According to PBE+D3(BJ), a 2D sheet of hexagonal hafnium(IV) sulfide (HfS2) in P6_3/mmc, No. 194 (2L) has a calculated E_g (direct) of 1.181 eV.
According to r2SCAN+D3(BJ), Bi substituting for Te (2-fold site) in Sb2STe2 in C2/m (25% Bi) has an electronic density of states near the Fermi level (within about 0.4 eV) of 0.188 states/eV per atom.
At the WC level, a tetragonal FeMnNi2(110) slab in P4/mmm, No. 123 (thickness t = 7.4 Å) (remark: doubtful: it includes the strain energy of another functional's geometry) shows an E_surf of 2.3 J/m^2.
According to GGA-PBEsol, β-pyrochlore W2CsO6 has an enthalpy of formation of -2.2 eV per atom.
According to GGA-PBEsol, an orthorhombic SnSiO4(010) slab in Cmmm, No. 65 (thickness t = 12.9 Å) has an ionization potential of 7.3 eV.
At the DFT-LDA level, a neutral Zn vacancy (site 2 of 2) in MgZn2S3 in P3m1 (24-atom cell) shows a highest spin magnetic moment among all atomic sites of 0.000 Bohr magnetons.
At the DFT-LDA level, monoclinic ReMo3S4Te4 in Pm, No. 6 shows an electronic density of states near the Fermi level (within about 0.4 eV) of 0.248 states/eV per atom.
At the SevenNet-l3i5 (machine-learned potential) level, a Bi substitutional on Mo (Bi_Mo) (site 2 of 2) in orthorhombic Mo3NbSe8 in Imm2, No. 44 (site fraction 1/6) (remark: doubtful: it includes the strain energy of another functional's geometry) shows an energy of substitution of 3.6 eV.
At the GGA-PBEsol level, a neutral missing Te atom (v_Te) (site 1 of 5) in trigonal Zn6SeTe5 in P3m1, No. 156 (36-atom cell, chemical potentials of the pure elements) shows a defect formation enthalpy ΔH_f of 3.1 eV.
According to PBE+D3, a rhombohedral ZnMgSe2(11-20) slab in R3m, No. 160 (thickness t = 8.3 Å) (remark: doubtful: it includes the strain energy of another functional's geometry) has an E_surf of 0.5 J/m^2.
At the SevenNet-0 (machine-learned potential) level, Ba3CdInSb4 in Cm (remark: doubtful: the cell and its end members may not have kept one structure) shows a Ba3Cd2Sb4–Ba3In2Sb4 mixing energy (C2/m endmembers as reference) of -1.566 meV per atom.
At the GGA-PBEsol level, a sheet of PtSTe shows a length of lattice vector a of 3.757 Å, an average nearest-neighbor distance of 2.510 Å, a vertical distance between the top and bottom atoms of 2.603 Å and a Te–neighbour distance averaged over the 3 closest atoms of 2.599 Å.